DFT results

Formula  Symmetry  Case  Method  Remark  N(EF) [states/(eV atom)]  Excess energy per atom over the defect-free crystal [eV atom⁻¹]
IrAl  Pm-3m, #221  site-exchange disorder, long-range atomic order 0.91, ordered limit 1, random limit 0  LDA on PBEsol geometries  a cell changed shape, which a film might not allow  0.27  0.116